DFT results

- Si(111) bearing one H on each top Si atom, 7.8 per nm² of these then exchanged for F, one impact of a neutral 25 eV Ar atom, incident along the normal, on a line that passes 1.72 Å from F 1.6 Å above the top and 1.72 Å from Si at the top, slab at 0 K: r2SCAN+rVV10 on r2SCAN geometries (remark: not checked against measurements; the slab is thin for this impact; one trajectory, not a mean) lasting energy change (of the relaxed slab and whatever left it, at rest, over the untouched slab and the free projectile) 7.54 eV
- fluorinated monoclinic HfO2(-111) with 18.3 × 10¹⁴ F atoms/cm², one impact of a neutral 25 eV He atom, incident along the normal, on a line that passes 1.14 Å from F 1.0 Å above the top and 1.30 Å from Hf 0.5 Å below the top, slab at 0 K: r2SCAN+rVV10 on r2SCAN geometries (remark: not checked against measurements; the slab is thin for this impact; one trajectory, not a mean) lasting energy change (of the relaxed slab holding the He and whatever left it, at rest, over the untouched slab and the free projectile) 1.76 eV
- α-cristobalite SiO2(101), 2.4 nm⁻² OSiMe3 + 2.4 nm⁻² OH, one impact of a neutral 25 eV Ar atom, incident along the normal, on a line that passes 1.79 Å from H 0.4 Å above the top and 1.19 Å from H 0.1 Å below the top, slab at 0 K: r2SCAN+rVV10 on r2SCAN geometries (remark: not checked against measurements; a longer run might end differently; one trajectory, not a mean) lasting energy change (of the relaxed slab and whatever left it, at rest, over the untouched slab and the free projectile) 0.25 eV